Simulation summary

DFT (r2SCAN) gives Ruddlesden-Popper Ca$_{3}$Ti$_{2}$O$_{7}$ a DOS effective mass m$_{d}$* of the conduction band of 2.3 mₑ, a conduction band effective density of states N$_{c}$ at room temperature of 8.7e+19 cm⁻³, an E$_{CB2}$ − E$_{CB1}$ of 0.01 eV, an effective hole mass of 7.4 mₑ, a m*$_{DOS}$,h of 14 mₑ and a hole effective density of states (Nv) at room temperature of 1.3e+21 cm⁻³.
DFT (r2SCAN) predicts that LuTa$_{3}$O$_{9}$ (space group Pnma, no. 62) has a DOS effective mass m$_{d}$* of the conduction band of 2.2 mₑ, a conduction band effective density of states N$_{c}$ at room temperature of 8.1e+19 cm⁻³, an E$_{CB2}$ − E$_{CB1}$ of 0.00 eV, an effective hole mass of 2.4 mₑ, a m*$_{DOS}$,h of 2.2 mₑ and a hole effective density of states (Nv) at room temperature of 7.9e+19 cm⁻³.
r2SCAN+rVV10 predicts that AgInSiSe4 (space group I-4) has a DOS effective mass m$_{d}$* of the conduction band of 0.22 mₑ, a conduction band effective density of states N$_{c}$ at room temperature of 2.6e+18 cm⁻³, an E$_{CB2}$ − E$_{CB1}$ of 1.45 eV, an effective hole mass of 1.1 mₑ, a m*$_{DOS}$,h of 2.0 mₑ and a hole effective density of states (Nv) at room temperature of 7.1e+19 cm⁻³.
DFT (r2SCAN) gives LaGe$_{3}$N$_{5}$ (space group P2$_{1}$2$_{1}$2$_{1}$, no. 19) a DOS effective mass m$_{d}$* of the conduction band of 0.31 mₑ, a conduction band effective density of states N$_{c}$ at room temperature of 4.3e+18 cm⁻³, an E$_{CB2}$ − E$_{CB1}$ of 0.72 eV, an effective hole mass of 1.9 mₑ, a m*$_{DOS}$,h of 1.8 mₑ and a hole effective density of states (Nv) at room temperature of 6.2e+19 cm⁻³.
DFT (r2SCAN) gives Sr4Al6WO16 (space group I-43m) a DOS effective mass m$_{d}$* of the conduction band of 0.56 mₑ, a conduction band effective density of states N$_{c}$ at room temperature of 1.1e+19 cm⁻³, an E$_{CB2}$ − E$_{CB1}$ of 0.52 eV, an effective hole mass of 2.2 mₑ, a m*$_{DOS}$,h of 2.0 mₑ and a hole effective density of states (Nv) at room temperature of 7.3e+19 cm⁻³.
DFT (r2SCAN) gives Sn$_{2}$P$_{5}$O$_{15}$ (space group Pc, no. 7) a DOS effective mass m$_{d}$* of the conduction band of 9.7 mₑ, a conduction band effective density of states N$_{c}$ at room temperature of 7.5e+20 cm⁻³, a splitting between the lowest CB and the next like-spin CB of 3.30 eV, a m*$_{DOS}$,h of 17 mₑ, a hole effective density of states (Nv) at room temperature of 1.8e+21 cm⁻³ and a spacing between the uppermost valence band and the next one of like spin of 0.39 eV.
DFT (r2SCAN) predicts that CsLiSeO4 (space group P31c) has a DOS effective mass m$_{d}$* of the conduction band of 0.64 mₑ, a conduction band effective density of states N$_{c}$ at room temperature of 1.3e+19 cm⁻³, an E$_{CB2}$ − E$_{CB1}$ of 0.92 eV, an effective hole mass of 4.7 mₑ, a m*$_{DOS}$,h of 7.9 mₑ and a hole effective density of states (Nv) at room temperature of 5.6e+20 cm⁻³.
r2SCAN+rVV10 predicts that rhombohedral K4Y3UTe8 (space group R-3m) has a DOS effective mass m$_{d}$* of the conduction band of 0.82 mₑ, a conduction band effective density of states N$_{c}$ at room temperature of 1.9e+19 cm⁻³, a splitting between the lowest CB and the next like-spin CB of 0.00 eV, an E$_{CBM}$(opposite spin) − E$_{CBM}$ of 0.10 eV, an effective hole mass of 9.5 mₑ and a m*$_{DOS}$,h of 4.7 mₑ.
DFT (r2SCAN) gives dysprosium tungstate (space group C2/c, no. 15) a DOS effective mass m$_{d}$* of the conduction band of 2.8 mₑ, a conduction band effective density of states N$_{c}$ at room temperature of 1.2e+20 cm⁻³, an E$_{CB2}$ − E$_{CB1}$ of 0.00 eV, an effective hole mass of 4.8 mₑ, a m*$_{DOS}$,h of 6.7 mₑ and a hole effective density of states (Nv) at room temperature of 4.4e+20 cm⁻³.
r2SCAN+U gives fresnoite-type Na$_{2}$VO(P$_{2}$O$_{7}$) a DOS effective mass m$_{d}$* of the conduction band of 23 mₑ, a conduction band effective density of states N$_{c}$ at room temperature of 2.8e+21 cm⁻³, a splitting between the lowest CB and the next like-spin CB of 0.00 eV, an effective hole mass of 6.4 mₑ, a m*$_{DOS}$,h of 8.4 mₑ and a hole effective density of states (Nv) at room temperature of 6.1e+20 cm⁻³.
r2SCAN+rVV10 predicts that CsLiUP$_{2}$S$_{8}$ (space group R$\bar{3}$c, no. 167) has a DOS effective mass m$_{d}$* of the conduction band of 18 mₑ, a conduction band effective density of states N$_{c}$ at room temperature of 1.9e+21 cm⁻³, a splitting between the lowest CB and the next like-spin CB of 0.00 eV, a m*$_{DOS}$,h of 12 mₑ, a hole effective density of states (Nv) at room temperature of 9.8e+20 cm⁻³ and a spacing between the uppermost valence band and the next one of like spin of 0.00 eV.
r2SCAN+U+rVV10 predicts that CdI2-type VCl2 (space group P-3m1) has a DOS effective mass m$_{d}$* of the conduction band of 14 mₑ, a conduction band effective density of states N$_{c}$ at room temperature of 1.3e+21 cm⁻³, a splitting between the lowest CB and the next like-spin CB of 0.00 eV, an effective hole mass of 12 mₑ, a m*$_{DOS}$,h of 17 mₑ and a hole effective density of states (Nv) at room temperature of 1.8e+21 cm⁻³.
DFT (r2SCAN) gives Mg$_{2}$HfO$_{4}$ (space group C2/m, no. 12) a DOS effective mass m$_{d}$* of the conduction band of 0.58 mₑ, a conduction band effective density of states N$_{c}$ at room temperature of 1.1e+19 cm⁻³, an E$_{CB2}$ − E$_{CB1}$ of 1.18 eV, an effective hole mass of 1.1 mₑ, a m*$_{DOS}$,h of 1.6 mₑ and a hole effective density of states (Nv) at room temperature of 5.3e+19 cm⁻³.
r2SCAN+rVV10 gives Al$_{2}$(SeO$_{3}$)$_{3}$·6H$_{2}$O (space group P$\bar{6}$2c, no. 190) a DOS effective mass m$_{d}$* of the conduction band of 8.9 mₑ, a conduction band effective density of states N$_{c}$ at room temperature of 6.7e+20 cm⁻³, an E$_{CB2}$ − E$_{CB1}$ of 0.00 eV, an effective hole mass of 13 mₑ, a m*$_{DOS}$,h of 17 mₑ and a hole effective density of states (Nv) at room temperature of 1.7e+21 cm⁻³.
r2SCAN+rVV10 gives monoclinic Fr2CeAg2Te4 (space group C2/m) a DOS effective mass m$_{d}$* of the conduction band of 24 mₑ, a conduction band effective density of states N$_{c}$ at room temperature of 2.9e+21 cm⁻³, an E$_{CB2}$ − E$_{CB1}$ of 0.01 eV, an effective hole mass of 1.1 mₑ, a m*$_{DOS}$,h of 2.9 mₑ and a hole effective density of states (Nv) at room temperature of 1.3e+20 cm⁻³.
DFT (r2SCAN) predicts that TlPm(SeO4)2 (space group C2/m) has a DOS effective mass m$_{d}$* of the conduction band of 0.88 mₑ, a conduction band effective density of states N$_{c}$ at room temperature of 2.1e+19 cm⁻³, an E$_{CB2}$ − E$_{CB1}$ of 0.96 eV, an effective hole mass of 2.7 mₑ, a m*$_{DOS}$,h of 4.0 mₑ and a hole effective density of states (Nv) at room temperature of 2e+20 cm⁻³.